Relaxed structures from a DFT study of an Al vacancy near the interface of pseudomorphic Al0.25Ga0.75N on GaN(0001)

They can include metastable forms and reference structures, such as a clean host or a free molecule. Learned potentials proposed many of the starting structures, and made any amorphous part.

A periodic cell (Al19Ga140N160, charge +3), relaxed in r2SCAN:
319
Lattice="12.7344 0 0 0 11.0283 0 0 0 25.7721" pbc="T T T"
N 6.051 7.542 0.213
N 9.537 1.827 0.649
N 7.953 4.61 0.648
N 9.525 7.35 0.645
N 12.719 7.363 0.648
N 12.717 1.841 0.699
N 3.169 1.863 0.653
N 6.362 1.862 0.702
N 1.581 4.605 0.704
N 4.777 4.609 0.708
N 11.139 4.593 0.69
N 3.128 7.39 0.703
N 1.563 10.127 0.702
N 7.946 10.109 0.706
N 11.113 10.098 0.696
N 4.719 10.156 0.703
Ga 1.579 0.94 1.344
Ga 7.957 0.944 1.347
Ga 11.131 0.914 1.337
Ga 9.574 3.641 1.324
Ga 3.157 3.677 1.35
Ga 4.669 6.418 1.306
Ga 11.168 6.427 1.324
Ga 12.712 9.193 1.345
Ga 6.328 9.298 1.306
Ga 4.75 0.98 1.354
Ga 6.374 3.688 1.354
Ga 12.727 3.671 1.352
Ga 8.175 6.305 1.413
Ga 1.54 6.433 1.354
Ga 3.134 9.225 1.379
Ga 9.543 9.183 1.351
N 4.78 6.455 3.226
N 6.351 9.177 3.225
N 1.587 0.931 3.286
N 4.767 0.93 3.286
N 7.949 0.919 3.282
N 11.131 0.922 3.281
N 3.181 3.686 3.285
N 6.366 3.685 3.283
N 9.538 3.678 3.268
N 12.727 3.682 3.29
N 1.581 6.44 3.287
N 7.946 6.439 3.273
N 11.13 6.439 3.268
N 3.168 9.202 3.299
N 9.539 9.187 3.281
N 12.723 9.193 3.285
Ga 6.361 1.841 3.944
Ga 9.546 1.837 3.942
Ga 12.725 1.843 3.941
Ga 1.582 4.599 3.945
Ga 4.771 4.603 3.929
Ga 11.136 4.598 3.936
Ga 3.17 7.363 3.935
Ga 6.35 7.363 3.929
Ga 12.724 7.361 3.946
Ga 1.572 10.124 3.948
Ga 4.761 10.119 3.935
Ga 7.951 10.109 3.927
Ga 11.136 10.117 3.94
Ga 3.172 1.847 3.95
Ga 7.954 4.576 3.956
Ga 9.562 7.368 3.956
N 3.18 1.843 5.886
N 6.363 1.844 5.88
N 9.545 1.841 5.88
N 12.729 1.84 5.883
N 1.588 4.598 5.883
N 4.774 4.606 5.867
N 7.956 4.6 5.882
N 11.136 4.598 5.877
N 3.184 7.354 5.871
N 6.364 7.356 5.86
N 9.545 7.353 5.882
N 12.728 7.354 5.883
N 1.586 10.113 5.886
N 4.776 10.111 5.87
N 7.949 10.108 5.866
N 11.134 10.111 5.88
Ga 1.586 0.924 6.538
Ga 4.772 0.922 6.534
Ga 7.954 0.92 6.53
Ga 11.138 0.922 6.534
Ga 3.181 3.682 6.533
Ga 6.36 3.68 6.536
Ga 9.55 3.677 6.537
Ga 12.73 3.678 6.534
Ga 1.588 6.436 6.532
Ga 4.772 6.437 6.533
Ga 7.953 6.437 6.535
Ga 11.14 6.432 6.538
Ga 3.179 9.194 6.53
Ga 6.362 9.193 6.532
Ga 9.544 9.196 6.535
Ga 12.728 9.194 6.537
N 1.591 0.921 8.481
N 4.775 0.918 8.476
N 7.957 0.918 8.474
N 11.141 0.92 8.478
N -0.001 3.678 8.481
N 3.185 3.679 8.476
N 6.365 3.678 8.479
N 9.549 3.677 8.479
N 1.593 6.436 8.476
N 4.776 6.435 8.474
N 7.956 6.435 8.475
N 11.141 6.434 8.48
N 3.184 9.191 8.476
N 6.366 9.19 8.474
N 9.547 9.191 8.479
N 12.732 9.191 8.479
Ga -0.001 1.838 9.126
Ga 3.184 1.84 9.123
Ga 6.367 1.837 9.124
Ga 9.549 1.837 9.123
Ga 1.593 4.597 9.124
Ga 4.774 4.598 9.127
Ga 7.959 4.596 9.126
Ga 11.141 4.596 9.127
Ga 0 7.353 9.124
Ga 3.184 7.353 9.125
Ga 6.366 7.354 9.126
Ga 9.55 7.352 9.126
Ga 1.591 10.111 9.125
Ga 4.776 10.11 9.125
Ga 7.956 10.111 9.126
Ga 11.143 10.111 9.126
N 0.003 1.834 11.077
N 3.188 1.838 11.072
N 6.37 1.835 11.076
N 9.552 1.836 11.071
N 1.598 4.596 11.076
N 4.777 4.597 11.077
N 7.963 4.596 11.077
N 11.143 4.595 11.078
N 3.188 7.349 11.076
N 9.553 7.348 11.076
N 0.004 7.351 11.072
N 6.37 7.352 11.073
N 1.593 10.109 11.076
N 4.781 10.11 11.076
N 7.958 10.109 11.076
N 11.147 10.109 11.076
Ga 1.597 0.919 11.717
Ga 4.777 0.919 11.718
Ga 7.962 0.918 11.718
Ga 11.144 0.918 11.717
Ga 0.004 3.675 11.706
Ga 3.187 3.673 11.718
Ga 6.37 3.674 11.707
Ga 9.553 3.672 11.717
Ga 1.595 6.433 11.717
Ga 4.78 6.433 11.719
Ga 7.96 6.433 11.719
Ga 11.148 6.433 11.716
Ga 0.003 9.188 11.717
Ga 3.187 9.189 11.707
Ga 6.37 9.188 11.719
Ga 9.553 9.189 11.706
N 1.63 0.934 13.679
N 4.751 0.933 13.682
N 7.994 0.933 13.681
N 11.117 0.933 13.678
N 3.192 3.638 13.68
N 9.556 3.636 13.679
N 0.008 3.674 13.655
N 6.372 3.672 13.658
N 1.57 6.449 13.679
N 4.813 6.448 13.682
N 7.934 6.447 13.682
N 11.18 6.448 13.678
N 0.006 9.152 13.679
N 3.191 9.188 13.658
N 6.372 9.151 13.682
N 9.555 9.188 13.655
Ga 0.006 1.835 14.286
Al 3.191 1.836 14.279
Ga 6.373 1.835 14.293
Al 9.556 1.833 14.277
Ga 1.6 4.592 14.289
Ga 4.783 4.593 14.291
Ga 7.965 4.59 14.288
Ga 11.15 4.591 14.286
Al 0.008 7.349 14.276
Al 6.374 7.349 14.28
Ga 9.559 7.35 14.287
Ga 3.191 7.35 14.291
Ga 1.599 10.107 14.289
Ga 4.781 10.106 14.292
Ga 7.964 10.105 14.291
Ga 11.148 10.105 14.288
N 3.195 1.836 16.183
N 9.557 1.829 16.179
N 0.013 7.347 16.177
N 6.378 7.348 16.184
N 0.009 1.868 16.25
N 6.375 1.87 16.262
N 1.574 4.573 16.255
N 4.818 4.576 16.26
N 7.937 4.569 16.255
N 11.183 4.571 16.25
N 3.197 7.385 16.26
N 9.562 7.384 16.253
N 1.633 10.088 16.256
N 4.754 10.087 16.262
N 7.995 10.085 16.259
N 11.117 10.084 16.253
Ga 1.606 0.92 16.842
Ga 4.778 0.918 16.849
Ga 7.972 0.914 16.848
Ga 11.146 0.915 16.841
Al 0.012 3.67 16.837
Ga 3.196 3.667 16.847
Al 6.376 3.672 16.847
Ga 9.563 3.66 16.839
Ga 1.598 6.432 16.843
Ga 4.792 6.434 16.847
Ga 7.968 6.428 16.834
Ga 11.162 6.43 16.837
Ga 0.008 9.18 16.84
Al 3.192 9.187 16.846
Ga 6.375 9.178 16.848
Al 9.557 9.185 16.844
N 0.017 3.669 18.737
N 1.638 0.939 18.813
N 4.754 0.93 18.828
N 7.996 0.922 18.826
N 11.119 0.928 18.81
N 3.206 3.64 18.825
N 9.565 3.623 18.811
N 6.376 3.675 18.758
N 1.58 6.449 18.818
N 7.95 6.437 18.807
N 11.194 6.443 18.808
N 4.83 6.454 18.832
N 0.007 9.148 18.81
N 6.374 9.136 18.833
N 3.193 9.188 18.756
N 9.551 9.182 18.754
Ga 0.007 1.837 19.395
Al 3.193 1.838 19.405
Ga 6.378 1.841 19.404
Al 9.561 1.822 19.4
Ga 1.599 4.587 19.396
Ga 4.795 4.598 19.41
Ga 7.978 4.581 19.387
Ga 11.165 4.58 19.389
Al 0.016 7.349 19.393
Al 6.406 7.332 19.389
Ga 9.572 7.344 19.385
Ga 3.198 7.357 19.4
Ga 1.598 10.109 19.394
Ga 4.779 10.101 19.403
Ga 7.965 10.094 19.408
Ga 11.144 10.099 19.398
N 3.199 1.849 21.31
N 9.55 1.807 21.3
N 0.026 7.349 21.294
N 6.45 7.308 21.324
N 0.002 1.866 21.365
N 6.376 1.885 21.384
N 1.578 4.574 21.37
N 4.832 4.62 21.422
N 7.96 4.556 21.372
N 11.196 4.558 21.357
N 3.219 7.395 21.402
N 9.583 7.369 21.369
N 1.623 10.096 21.366
N 4.758 10.076 21.406
N 7.961 10.056 21.42
N 11.098 10.071 21.373
Ga 9.588 3.635 21.946
Ga 1.602 6.429 21.945
Ga 11.189 6.412 21.943
Ga 4.837 6.489 21.927
Ga 6.348 9.116 21.928
Ga 12.733 9.18 21.949
Ga 1.601 0.93 21.954
Ga 4.781 0.932 21.951
Ga 7.962 0.907 21.959
Ga 11.144 0.903 21.957
Al 0.018 3.663 21.955
Ga 3.201 3.686 21.96
Al 6.392 3.687 21.963
Ga 8.04 6.385 21.98
Al 3.169 9.205 21.96
Al 9.548 9.164 21.959
N 7.963 0.873 23.932
N 11.096 0.906 23.922
N 1.633 0.97 23.92
N 4.756 0.967 23.922
N 9.576 3.599 23.91
N 0.027 3.667 23.854
N 3.24 3.706 23.932
N 6.423 3.744 23.866
N 11.198 6.423 23.906
N 1.569 6.457 23.916
N 9.495 9.102 23.861
N 12.714 9.147 23.916
N 3.132 9.233 23.862
N 4.988 6.759 24.048
N 6.19 8.856 24.048
Ga 8.051 4.687 24.446
Ga 9.501 7.222 24.443
Al 9.546 1.806 24.527
Ga 12.721 1.838 24.522
Al 3.181 1.881 24.533
Ga 6.39 1.863 24.534
Ga 1.594 4.598 24.532
Ga 11.172 4.565 24.509
Al 12.717 7.355 24.525
Ga 11.114 10.074 24.522
Ga 1.53 10.154 24.529
Ga 4.849 4.587 24.573
Ga 3.058 7.457 24.563
Ga 7.995 10.058 24.57
Ga 4.627 10.193 24.564
N 5.815 7.678 24.698

A periodic cell (Al19Ga140N160, charge +3), relaxed in r2SCAN:
319
Lattice="12.7344 0 0 0 11.0283 0 0 0 25.7721" pbc="T T T"
N 6.684 7.544 0.21
N 3.194 1.826 0.648
N 4.778 4.608 0.648
N 3.206 7.35 0.646
N 0.013 7.363 0.648
N 0.015 1.841 0.699
N 6.37 1.862 0.702
N 9.563 1.863 0.653
N 1.592 4.592 0.69
N 7.954 4.609 0.708
N 11.151 4.605 0.704
N 9.604 7.389 0.703
N 1.619 10.097 0.696
N 4.787 10.108 0.705
N 11.168 10.127 0.702
N 8.013 10.156 0.703
Ga 1.601 0.913 1.337
Ga 4.774 0.943 1.347
Ga 11.153 0.94 1.344
Ga 3.157 3.639 1.324
Ga 9.575 3.677 1.35
Ga 1.563 6.426 1.325
Ga 8.063 6.417 1.306
Ga 0.019 9.193 1.345
Ga 6.404 9.299 1.306
Ga 7.983 0.98 1.354
Ga 0.004 3.67 1.352
Ga 6.358 3.688 1.355
Ga 4.552 6.302 1.415
Ga 11.192 6.433 1.354
Ga 3.188 9.183 1.351
Ga 9.598 9.225 1.379
N 7.951 6.455 3.225
N 6.381 9.177 3.224
N 1.6 0.922 3.281
N 4.782 0.919 3.282
N 7.965 0.93 3.286
N 11.144 0.93 3.286
N 0.005 3.681 3.291
N 3.193 3.678 3.268
N 6.366 3.684 3.284
N 9.551 3.686 3.285
N 1.602 6.439 3.269
N 4.785 6.438 3.275
N 11.151 6.44 3.287
N 0.009 9.193 3.285
N 3.192 9.187 3.282
N 9.563 9.201 3.299
Ga 0.007 1.842 3.941
Ga 3.186 1.837 3.942
Ga 6.371 1.84 3.944
Ga 1.596 4.597 3.936
Ga 7.96 4.603 3.929
Ga 11.15 4.599 3.945
Ga 0.008 7.36 3.946
Ga 6.381 7.363 3.929
Ga 9.562 7.363 3.935
Ga 1.596 10.117 3.941
Ga 4.781 10.109 3.927
Ga 7.971 10.119 3.934
Ga 11.16 10.124 3.948
Ga 9.559 1.847 3.95
Ga 4.778 4.575 3.957
Ga 3.169 7.368 3.957
N 0.003 1.84 5.882
N 3.187 1.841 5.88
N 6.369 1.844 5.88
N 9.552 1.843 5.886
N 1.596 4.598 5.877
N 4.776 4.599 5.883
N 7.958 4.606 5.867
N 11.144 4.598 5.883
N 0.004 7.354 5.883
N 3.187 7.353 5.883
N 6.368 7.355 5.86
N 9.548 7.353 5.871
N 1.598 10.111 5.88
N 4.783 10.108 5.866
N 7.956 10.111 5.87
N 11.146 10.113 5.886
Ga 1.593 0.921 6.534
Ga 4.778 0.92 6.53
Ga 7.96 0.922 6.534
Ga 11.146 0.924 6.538
Ga 0.002 3.678 6.534
Ga 3.181 3.677 6.538
Ga 6.372 3.68 6.536
Ga 9.551 3.682 6.533
Ga 1.591 6.432 6.538
Ga 4.778 6.437 6.535
Ga 7.96 6.437 6.533
Ga 11.143 6.436 6.532
Ga 0.004 9.193 6.537
Ga 3.188 9.196 6.535
Ga 6.369 9.193 6.532
Ga 9.552 9.194 6.53
N 1.591 0.92 8.478
N 4.775 0.918 8.474
N 7.956 0.918 8.476
N 11.14 0.921 8.481
N 3.182 3.677 8.479
N 6.366 3.678 8.479
N 9.546 3.679 8.476
N 12.733 3.678 8.481
N 1.591 6.434 8.48
N 4.775 6.435 8.476
N 7.955 6.435 8.474
N 11.139 6.435 8.476
N -0.001 9.191 8.479
N 3.184 9.191 8.479
N 6.366 9.189 8.473
N 9.548 9.191 8.476
Ga 3.183 1.837 9.123
Ga 6.365 1.836 9.124
Ga 9.548 1.84 9.123
Ga 12.733 1.838 9.126
Ga 1.591 4.596 9.127
Ga 4.773 4.596 9.126
Ga 7.958 4.598 9.127
Ga 11.138 4.597 9.124
Ga 3.182 7.352 9.126
Ga 6.366 7.353 9.126
Ga 9.548 7.353 9.125
Ga 12.732 7.353 9.124
Ga 1.589 10.111 9.126
Ga 4.776 10.11 9.126
Ga 7.956 10.11 9.125
Ga 11.141 10.111 9.125
N 3.18 1.836 11.071
N 6.362 1.834 11.076
N 9.544 1.838 11.072
N 12.729 1.834 11.077
N 1.589 4.595 11.078
N 4.769 4.596 11.077
N 7.955 4.596 11.077
N 11.134 4.596 11.076
N 3.179 7.348 11.076
N 9.544 7.349 11.076
N 6.362 7.351 11.073
N 12.729 7.351 11.072
N 1.585 10.109 11.076
N 4.774 10.109 11.076
N 7.951 10.109 11.076
N 11.139 10.109 11.076
Ga 1.588 0.918 11.716
Ga 4.769 0.918 11.718
Ga 7.955 0.919 11.718
Ga 11.135 0.919 11.717
Ga 3.178 3.672 11.717
Ga 6.362 3.674 11.707
Ga 9.544 3.673 11.718
Ga 12.728 3.675 11.706
Ga 1.584 6.433 11.716
Ga 4.771 6.433 11.719
Ga 7.952 6.433 11.719
Ga 11.137 6.433 11.717
Ga 3.179 9.189 11.706
Ga 6.362 9.187 11.719
Ga 9.545 9.189 11.707
Ga 12.729 9.187 11.717
N 1.615 0.933 13.678
N 4.738 0.933 13.681
N 7.981 0.933 13.682
N 11.102 0.934 13.679
N 3.175 3.636 13.679
N 9.54 3.638 13.68
N 6.359 3.672 13.657
N 12.724 3.673 13.655
N 1.552 6.448 13.678
N 4.798 6.447 13.681
N 7.919 6.448 13.682
N 11.162 6.449 13.679
N 3.177 9.188 13.655
N 6.36 9.151 13.682
N 9.541 9.188 13.658
N 12.726 9.152 13.679
Al 3.176 1.833 14.277
Ga 6.359 1.835 14.293
Al 9.541 1.836 14.279
Ga 12.726 1.834 14.286
Ga 1.582 4.591 14.286
Ga 4.767 4.59 14.288
Ga 7.949 4.592 14.291
Ga 11.132 4.592 14.289
Ga 3.173 7.35 14.287
Al 6.358 7.349 14.279
Al 12.724 7.349 14.276
Ga 9.541 7.35 14.291
Ga 1.584 10.105 14.288
Ga 4.768 10.105 14.291
Ga 7.951 10.106 14.292
Ga 11.133 10.107 14.289
N 3.176 1.829 16.179
N 9.537 1.836 16.183
N 6.354 7.347 16.184
N 12.72 7.347 16.177
N 6.357 1.87 16.262
N 12.724 1.868 16.25
N 1.549 4.571 16.25
N 4.795 4.569 16.255
N 7.915 4.576 16.26
N 11.158 4.574 16.255
N 3.17 7.384 16.253
N 9.536 7.385 16.26
N 1.615 10.085 16.253
N 4.737 10.085 16.259
N 7.978 10.087 16.262
N 11.1 10.088 16.256
Ga 1.586 0.915 16.841
Ga 4.76 0.914 16.847
Ga 7.954 0.918 16.849
Ga 11.126 0.92 16.842
Ga 3.169 3.66 16.839
Al 6.356 3.672 16.846
Ga 9.536 3.667 16.847
Al 12.72 3.67 16.836
Ga 1.571 6.429 16.837
Ga 4.764 6.428 16.833
Ga 7.94 6.433 16.847
Ga 11.134 6.432 16.843
Al 3.175 9.185 16.843
Ga 6.357 9.178 16.847
Al 9.54 9.187 16.846
Ga 12.725 9.18 16.84
N 12.715 3.669 18.737
N 1.613 0.928 18.81
N 4.737 0.922 18.826
N 7.979 0.93 18.828
N 11.095 0.938 18.813
N 3.167 3.622 18.811
N 9.526 3.64 18.825
N 6.356 3.675 18.758
N 1.539 6.443 18.808
N 4.782 6.437 18.807
N 11.152 6.45 18.818
N 7.903 6.454 18.832
N 6.359 9.136 18.833
N 12.725 9.148 18.81
N 3.181 9.182 18.754
N 9.539 9.188 18.756
Al 3.171 1.822 19.4
Ga 6.355 1.841 19.404
Al 9.539 1.838 19.405
Ga 12.725 1.837 19.395
Ga 1.567 4.58 19.389
Ga 4.754 4.58 19.387
Ga 7.938 4.598 19.409
Ga 11.133 4.587 19.396
Ga 3.16 7.344 19.384
Al 6.327 7.332 19.389
Al 12.716 7.349 19.393
Ga 9.534 7.357 19.4
Ga 1.588 10.099 19.398
Ga 4.767 10.093 19.408
Ga 7.954 10.101 19.402
Ga 11.134 10.109 19.394
N 3.182 1.806 21.3
N 9.534 1.849 21.31
N 6.283 7.309 21.323
N 12.707 7.349 21.293
N 6.356 1.885 21.384
N 12.731 1.866 21.365
N 1.536 4.558 21.358
N 4.772 4.556 21.371
N 7.9 4.62 21.422
N 11.155 4.574 21.37
N 3.15 7.369 21.369
N 9.514 7.395 21.401
N 1.634 10.071 21.372
N 4.771 10.056 21.42
N 7.975 10.077 21.406
N 11.11 10.096 21.366
Ga 3.144 3.635 21.947
Ga 1.544 6.412 21.943
Ga 11.131 6.429 21.945
Ga 7.896 6.49 21.927
Ga 6.385 9.116 21.927
Ga -0.001 9.18 21.949
Ga 1.588 0.903 21.957
Ga 4.771 0.907 21.959
Ga 7.951 0.932 21.95
Ga 11.132 0.93 21.954
Al 6.34 3.687 21.963
Ga 9.532 3.686 21.96
Al 12.714 3.663 21.955
Ga 4.693 6.386 21.977
Al 3.184 9.164 21.959
Al 9.564 9.206 21.96
N 1.636 0.905 23.922
N 4.769 0.873 23.932
N 7.976 0.968 23.922
N 11.099 0.97 23.92
N 3.156 3.598 23.91
N 6.309 3.744 23.866
N 9.492 3.706 23.932
N 12.705 3.667 23.854
N 1.535 6.423 23.907
N 11.164 6.457 23.915
N 0.018 9.146 23.915
N 3.238 9.101 23.861
N 9.6 9.234 23.862
N 7.745 6.758 24.047
N 6.544 8.857 24.046
Ga 4.68 4.687 24.447
Ga 3.232 7.222 24.444
Ga 0.011 1.838 24.523
Al 3.186 1.806 24.527
Ga 6.341 1.864 24.534
Al 9.552 1.881 24.533
Ga 1.56 4.565 24.509
Ga 11.138 4.598 24.532
Al 0.015 7.354 24.525
Ga 1.617 10.074 24.522
Ga 11.202 10.154 24.529
Ga 7.883 4.586 24.573
Ga 9.676 7.458 24.563
Ga 4.737 10.058 24.57
Ga 8.106 10.195 24.564
N 6.92 7.68 24.698

A periodic cell (Al19Ga140N160, charge +3), relaxed in r2SCAN:
319
Lattice="12.7344 0 0 0 11.0283 0 0 0 25.7721" pbc="T T T"
N 6.366 6.993 0.215
N 3.173 1.82 0.649
N 9.559 1.82 0.649
N 4.782 10.084 0.647
N 7.949 10.084 0.646
N -0.001 1.828 0.698
N 6.366 1.816 0.696
N 4.77 4.532 0.703
N 7.962 4.533 0.703
N 1.588 4.584 0.706
N 11.144 4.585 0.706
N -0.001 7.342 0.653
N 3.183 7.345 0.706
N 9.549 7.345 0.706
N 1.6 10.092 0.694
N 11.132 10.092 0.694
Ga 1.585 0.905 1.341
Ga 4.751 0.936 1.33
Ga 7.981 0.936 1.331
Ga 11.147 0.905 1.341
Ga 1.564 6.417 1.348
Ga 4.7 6.354 1.303
Ga 8.032 6.355 1.304
Ga 11.168 6.418 1.348
Ga -0.001 9.175 1.335
Ga 3.147 3.634 1.355
Ga 6.366 3.634 1.379
Ga 9.585 3.634 1.355
Ga 12.733 3.658 1.356
Ga 3.18 9.19 1.35
Ga 9.552 9.19 1.35
Ga 6.366 9.43 1.408
N 4.793 6.429 3.224
N 7.939 6.429 3.224
N 1.592 0.911 3.283
N 4.772 0.903 3.271
N 7.96 0.903 3.271
N 11.139 0.911 3.283
N 3.182 3.664 3.287
N 6.366 3.659 3.298
N 9.549 3.664 3.287
N 12.733 3.668 3.294
N 1.592 6.426 3.283
N 11.14 6.427 3.283
N -0.001 9.179 3.278
N 3.186 9.184 3.281
N 6.366 9.175 3.271
N 9.546 9.184 3.281
Ga -0.001 1.829 3.943
Ga 3.178 1.826 3.947
Ga 6.366 1.817 3.944
Ga 9.554 1.826 3.947
Ga 1.587 4.587 3.945
Ga 4.773 4.581 3.935
Ga 7.959 4.581 3.935
Ga 11.145 4.587 3.945
Ga -0.001 7.348 3.945
Ga 3.183 7.346 3.926
Ga 6.366 7.332 3.928
Ga 9.55 7.346 3.927
Ga 1.584 10.103 3.939
Ga 11.148 10.103 3.939
Ga 4.753 10.107 3.956
Ga 7.979 10.107 3.956
N -0.001 1.831 5.884
N 3.185 1.832 5.883
N 6.366 1.831 5.88
N 9.547 1.832 5.883
N 1.591 4.59 5.883
N 4.775 4.596 5.87
N 7.958 4.596 5.87
N 11.141 4.59 5.883
N -0.001 7.347 5.883
N 3.189 7.345 5.866
N 6.366 7.348 5.859
N 9.544 7.345 5.866
N 1.592 10.103 5.879
N 4.777 10.103 5.882
N 7.956 10.103 5.882
N 11.14 10.103 5.879
Ga 1.59 0.913 6.535
Ga 4.774 0.916 6.54
Ga 7.958 0.916 6.54
Ga 11.142 0.913 6.535
Ga -0.001 3.67 6.537
Ga 3.182 3.673 6.533
Ga 6.366 3.673 6.529
Ga 9.55 3.673 6.533
Ga 1.592 6.428 6.531
Ga 4.774 6.429 6.532
Ga 7.958 6.429 6.532
Ga 11.14 6.428 6.531
Ga -0.001 9.186 6.534
Ga 3.18 9.182 6.534
Ga 6.366 9.183 6.535
Ga 9.552 9.182 6.534
N 1.591 0.918 8.479
N 4.775 0.917 8.48
N 7.957 0.917 8.48
N 11.141 0.918 8.479
N 3.184 3.676 8.476
N 6.366 3.676 8.475
N 9.548 3.676 8.476
N 12.733 3.676 8.482
N 1.592 6.433 8.475
N 4.776 6.433 8.473
N 7.956 6.433 8.473
N 11.139 6.433 8.475
N -0.001 9.19 8.478
N 3.183 9.188 8.478
N 6.366 9.187 8.475
N 9.549 9.188 8.478
Ga -0.001 1.836 9.126
Ga 3.182 1.838 9.124
Ga 6.366 1.837 9.126
Ga 9.55 1.838 9.124
Ga 1.592 4.596 9.124
Ga 4.774 4.596 9.124
Ga 7.958 4.596 9.124
Ga 11.14 4.596 9.124
Ga 3.183 7.35 9.126
Ga 9.55 7.35 9.126
Ga -0.001 7.352 9.121
Ga 6.366 7.351 9.125
Ga 1.589 10.109 9.126
Ga 4.775 10.108 9.126
Ga 7.957 10.108 9.126
Ga 11.143 10.109 9.126
N -0.001 1.838 11.078
N 3.183 1.842 11.072
N 6.366 1.84 11.077
N 9.55 1.842 11.072
N 1.593 4.6 11.076
N 4.773 4.601 11.075
N 7.96 4.601 11.075
N 11.139 4.6 11.076
N -0.001 7.355 11.071
N 3.183 7.352 11.076
N 6.366 7.355 11.072
N 9.549 7.352 11.076
N 1.589 10.113 11.077
N 4.777 10.113 11.077
N 7.955 10.113 11.077
N 11.143 10.113 11.077
Ga 1.592 0.923 11.717
Ga 4.772 0.924 11.717
Ga 7.96 0.924 11.717
Ga 11.14 0.923 11.717
Ga -0.001 3.68 11.706
Ga 3.182 3.679 11.717
Ga 6.366 3.681 11.707
Ga 9.55 3.679 11.717
Ga 1.589 6.438 11.718
Ga 4.776 6.438 11.718
Ga 7.957 6.438 11.718
Ga 11.143 6.438 11.718
Ga -0.001 9.191 11.718
Ga 3.182 9.193 11.707
Ga 6.366 9.192 11.718
Ga 9.55 9.193 11.707
N 1.622 0.943 13.679
N 4.743 0.944 13.679
N 7.989 0.945 13.679
N 11.11 0.943 13.679
N 3.183 3.649 13.68
N 9.549 3.649 13.68
N 6.366 3.685 13.656
N 12.733 3.684 13.656
N 1.56 6.459 13.681
N 4.805 6.459 13.681
N 7.927 6.459 13.681
N 11.172 6.459 13.681
N -0.001 9.161 13.681
N 3.182 9.196 13.656
N 6.366 9.162 13.681
N 9.55 9.196 13.656
Ga -0.001 1.846 14.287
Al 3.182 1.847 14.276
Ga 6.366 1.847 14.287
Al 9.551 1.847 14.276
Ga 1.59 4.604 14.29
Ga 4.774 4.604 14.29
Ga 7.958 4.603 14.29
Ga 11.142 4.604 14.29
Al -0.001 7.359 14.281
Ga 3.182 7.36 14.291
Al 6.366 7.36 14.278
Ga 9.55 7.36 14.291
Ga 1.591 10.116 14.29
Ga 4.772 10.117 14.287
Ga 7.96 10.117 14.287
Ga 11.141 10.116 14.29
N 3.181 1.851 16.178
N 9.551 1.851 16.178
N -0.001 7.361 16.185
N 6.366 7.364 16.183
N -0.001 1.884 16.252
N 6.366 1.887 16.254
N 1.56 4.59 16.257
N 4.806 4.591 16.258
N 7.926 4.591 16.258
N 11.172 4.59 16.257
N 3.184 7.397 16.259
N 9.548 7.397 16.259
N 1.622 10.1 16.257
N 4.74 10.103 16.254
N 7.992 10.103 16.254
N 11.11 10.099 16.257
Ga 1.595 0.932 16.841
Ga 4.767 0.936 16.837
Ga 7.965 0.936 16.837
Ga 11.137 0.932 16.841
Ga 3.182 3.682 16.843
Al 6.366 3.689 16.841
Ga 9.55 3.682 16.843
Al 12.733 3.686 16.84
Ga 1.586 6.448 16.849
Ga 4.781 6.449 16.846
Ga 7.951 6.449 16.846
Ga 11.146 6.448 16.849
Ga -0.001 9.194 16.848
Al 3.182 9.199 16.845
Ga 6.366 9.201 16.833
Al 9.55 9.199 16.845
N 12.733 3.689 18.743
N 1.624 0.948 18.812
N 11.108 0.948 18.812
N 4.739 0.955 18.808
N 7.993 0.955 18.808
N 3.186 3.658 18.818
N 6.366 3.695 18.75
N 9.546 3.658 18.818
N 1.563 6.469 18.828
N 4.816 6.472 18.831
N 7.916 6.472 18.831
N 11.169 6.469 18.828
N -0.001 9.163 18.82
N 3.185 9.196 18.756
N 6.366 9.181 18.806
N 9.546 9.196 18.756
Ga -0.001 1.855 19.395
Al 3.179 1.854 19.394
Ga 6.366 1.856 19.386
Al 9.553 1.854 19.394
Ga 1.583 4.604 19.399
Ga 4.78 4.608 19.398
Ga 7.952 4.608 19.398
Ga 11.149 4.604 19.399
Al -0.001 7.365 19.411
Ga 3.189 7.367 19.41
Al 6.366 7.396 19.388
Ga 9.543 7.367 19.41
Ga 1.595 10.118 19.401
Ga 4.77 10.128 19.386
Ga 7.962 10.128 19.386
Ga 11.137 10.118 19.401
N 3.179 1.861 21.294
N 9.554 1.861 21.294
N -0.001 7.357 21.317
N 6.366 7.446 21.322
N -0.001 1.884 21.366
N 6.366 1.894 21.356
N 1.557 4.59 21.373
N 4.817 4.608 21.399
N 7.915 4.609 21.399
N 11.176 4.59 21.373
N 3.22 7.384 21.422
N 9.512 7.384 21.422
N 1.632 10.091 21.377
N 4.74 10.122 21.37
N 7.992 10.122 21.37
N 11.1 10.091 21.377
Ga 1.595 0.931 21.949
Ga 11.137 0.931 21.949
Ga 4.762 0.96 21.943
Ga 7.97 0.96 21.943
Ga 3.174 3.687 21.945
Ga 9.558 3.687 21.945
Ga 4.847 6.463 21.927
Ga 7.885 6.463 21.927
Al 6.366 3.676 21.954
Al 12.733 3.683 21.961
Ga 1.592 6.441 21.963
Ga 11.14 6.441 21.963
Ga -0.001 9.194 21.96
Al 3.195 9.202 21.96
Al 9.537 9.202 21.96
Ga 6.366 9.28 21.986
N 1.625 0.937 23.913
N 11.106 0.937 23.913
N 4.736 0.956 23.908
N 7.996 0.956 23.909
N 3.181 3.646 23.916
N 6.366 3.639 23.856
N 9.551 3.648 23.916
N 12.733 3.686 23.862
N 1.605 6.464 23.935
N 11.127 6.465 23.935
N -0.001 9.152 23.926
N 3.259 9.191 23.862
N 9.473 9.191 23.862
N 5.159 6.46 24.049
N 7.575 6.462 24.048
Ga 4.889 10.116 24.445
Ga 7.843 10.116 24.445
Al 3.171 1.823 24.526
Ga 6.366 1.804 24.519
Al 9.561 1.824 24.526
Ga 12.733 1.841 24.522
Ga 1.582 4.594 24.535
Ga 11.149 4.595 24.535
Al -0.001 7.359 24.534
Ga 1.605 10.116 24.521
Ga 11.127 10.116 24.521
Ga 4.788 4.446 24.563
Ga 7.944 4.447 24.562
Ga 3.179 7.418 24.572
Ga 9.553 7.418 24.572
N 6.366 6.718 24.698
